Computed values

Q: What does r2SCAN meta-GGA give for TaNi4P2 (P42/mnm)?
A: The DOS near E_F (about ±0.4 eV) is 0.622 states/eV per atom.

Q: What does DFT-LDA give for TiMo₃S₄Se₄ (P3m1)?
A: The DOS near E_F (about ±0.4 eV) is 0.163 states/eV per atom.

Task: estimate the DFT (PBEsol) result for Ga substituting for Au in YAuAl (Pnma) (1 in 8).
Answer: DOS near E_F (about ±0.4 eV) 0.548 states/eV per atom

Task: estimate the HSE06 hybrid DFT result for the Zr_Ti defect in L21 TiCu₂Al (substitution level 1/8).
Answer: DOS near E_F (about ±0.4 eV) 0.325 states/eV per atom

Q: What does DFT (PBEsol) give for the Ba_Mg defect (12-fold site) in Mg₂Si (magnesium silicide) (Pnma) (substitution level 1/16)?
A: The DOS near E_F (about ±0.4 eV) is 0.282 states/eV per atom.

Q: What does DFT-LDA give for LiSr₂RuO₆ (Fm3̄m)?
A: The DOS near E_F (about ±0.4 eV) is 0.475 states/eV per atom.

Task: estimate the r2SCAN meta-GGA result for Si substituting for Sb (site 1 of 2) in CsRbCd2Sb2 (P4mm) (1 in 8).
Answer: DOS near E_F (about ±0.4 eV) 0.250 states/eV per atom

Task: estimate the DFT (PBEsol) result for Cd substituting for Al (14-fold site) in Ru2PtAl3 (Cmmm) (1 in 12).
Answer: DOS near E_F (about ±0.4 eV) 0.475 states/eV per atom

Q: What does GAM give for MgAg6Al (P4/mmm)?
A: The DOS near E_F (about ±0.4 eV) is 0.280 states/eV per atom.

Q: What does r2SCAN meta-GGA give for a neutral Mo vacancy (next to 8 V) in V4Mo3 (R-3m) (28-atom cell)?
A: The DOS near E_F (about ±0.4 eV) is 0.943 states/eV per atom.

Q: What does HSE06 hybrid DFT give for the neutral V_Sb defect in CaCuSb (P6₃/mmc) (24-atom supercell)?
A: The DOS near E_F (about ±0.4 eV) is 0.147 states/eV per atom.

Q: What does r2SCAN meta-GGA give for the Cd_In defect in La₂Pd₄InAl (P3̄m1) (substitution level 1/4)?
A: The DOS near E_F (about ±0.4 eV) is 0.501 states/eV per atom.

Task: estimate the optPBE-vdW result for Ca3Ag7Zn2 (C2/m).
Answer: DOS near E_F (about ±0.4 eV) 0.488 states/eV per atom

Task: estimate the HSE06 hybrid DFT result for the Pd_In defect in antiperovskite Sc₃InN (x_Pd = 25%).
Answer: DOS near E_F (about ±0.4 eV) 0.291 states/eV per atom

Task: estimate the r2SCAN meta-GGA result for Ag₅Al₇ (Pm).
Answer: DOS near E_F (about ±0.4 eV) 0.302 states/eV per atom

Task: estimate the vdW-DF-cx result for the neutral Cᵢ defect in HfWRuC (P6̄m2) (32-atom supercell).
Answer: DOS near E_F (about ±0.4 eV) 0.534 states/eV per atom

Task: estimate the r2SCAN meta-GGA result for NiBiO₄ (I4₁md).
Answer: DOS near E_F (about ±0.4 eV) 0.072 states/eV per atom, spin polarization ratio near the Fermi energy 75.28 % and highest spin magnetic moment among all atomic sites 0.982 μB

Q: What does MS-B86bl give for SrNi₃Si₂ (P6₃/mmc)?
A: The DOS near E_F (about ±0.4 eV) is 0.461 states/eV per atom.

Q: What does DFT (PBEsol) give for the Nb_W defect (site 3 of 4) in W₂TiMoSi₄ (Pmm2) (substitution level 1/8)?
A: The DOS near E_F (about ±0.4 eV) is 0.518 states/eV per atom.

Task: estimate the r²SCAN-L result for Pd3Cd (P63/mmc).
Answer: DOS near E_F (about ±0.4 eV) 0.866 states/eV per atom

Task: estimate the r²SCAN+SOC result for the neutral Hᵢ defect in Sc₂IrPt (Cmmm) (32-atom supercell).
Answer: DOS near E_F (about ±0.4 eV) 0.458 states/eV per atom

Task: estimate the DFT (PBEsol) result for Ba₂LaRhO₆ (Fm3̄m).
Answer: DOS near E_F (about ±0.4 eV) 0.405 states/eV per atom, spin polarization ratio near the Fermi energy -49.12 % and highest spin magnetic moment among all atomic sites 0.988 μB

Q: What does HSE06 hybrid DFT give for Hf3ZrIr4Sb4 (P-42m)?
A: The DOS near E_F (about ±0.4 eV) is 0.126 states/eV per atom and the mixing enthalpy with respect to P4̄2m HfIrSb and P4̄2m ZrIrSb is 13.24 meV atom⁻¹.

Q: What does optB88-vdW give for the neutral V_Mg defect in Mg₃Zr₄ (P6₃/m) (28-atom supercell)?
A: The DOS near E_F (about ±0.4 eV) is 0.982 states/eV per atom.